First-principles data

one Mo atom filling a monovacancy 5.4 Å beneath the Cu(100) surface
functional: RPBE on rescaled rev-vdW-DF2 geometries
remark: the same calculation in rev-vdW-DF2 missed its lab check on pure metals
formation energy of substitutional Mo on the Cu site (referenced to the elemental solids): 1.69 eV

one N atom filling a monovacancy 4.5 Å beneath the Ti(0001) surface, structural relaxation displaces nitrogen from the site
functional: RPBE on rescaled rev-vdW-DF2 geometries
remark: the same calculation in rev-vdW-DF2 missed its lab check on pure metals; magnetic, but relaxed without spin
formation energy of substitutional N at the Ti site relative to NH3(g) − 3/2 H2(g) and Ti(s): -0.06 eV

Mo_Si in the surface plane of C54-TiSi2(111) (Si termination), indices refer to a cell with a < b < c
functional: rev-vdW-DF2
remark: this method missed its lab check on pure metals; the clean surface is partly reconstructed
formation energy of substitutional Mo on the Si site (referenced to the elemental solids): 1.81 eV
energy of the impurity at this site relative to the same kind of site 4.4 Å deep (negative means more stable here): 0.17 eV

boron replacing one molybdenum atom 4.6 Å beneath the silicon-terminated (10-11) face of hexagonal MoSi2, structural relaxation displaces boron from the site
functional: rev-vdW-DF2
remark: this method missed its lab check on pure metals; metastable, as the impurity lies lower away from the site
formation energy of substitutional B at the Mo site relative to BH3(g) − 3/2 H2(g) and Mo(s): 3.48 eV

one Ga atom filling a monovacancy 2.1 Å beneath the Ru(0001) surface
functional: r2SCAN+rVV10 on rescaled rev-vdW-DF2 geometries
remark: the same calculation in rev-vdW-DF2 missed its lab check on pure metals
formation energy of substitutional Ga at the Ru site relative to GaH3(g) − 3/2 H2(g) and Ru(s): -1.79 eV
energy of the impurity at this site relative to the same kind of site 4.2 Å deep (negative means more stable here): -0.13 eV

one O atom filling a monovacancy 4.3 Å beneath the Rh(111) surface, structural relaxation displaces oxygen from the site
functional: rev-vdW-DF2
remark: this method missed its lab check on pure metals
ΔE for host + H2O(g) → host with O replacing one Rh + H2(g) + Rh(s): 3.68 eV

Ti in place of one Ni atom 5.0 Å below the Ni/Si-terminated NiSi(010) surface, axes b < a < c
functional: RPBE on rescaled rev-vdW-DF2 geometries
remark: the same calculation in rev-vdW-DF2 missed its lab check on pure metals
ΔE for host + Ti(s) → host with Ti replacing one Ni + Ni(s, ferromagnetic): 1.31 eV

single C_Si defect in the first atomic layer of Co/Si-terminated CoSi(100)
functional: r2SCAN+rVV10 on rescaled rev-vdW-DF2 geometries
remark: the same calculation in rev-vdW-DF2 missed its lab check on pure metals; the slab may have a lower magnetic state; the clean slab may be magnetic
substitutional defect formation energy (μ_C from gaseous CH4 minus 2 H2, μ_Si from bulk solid Si): 3.87 eV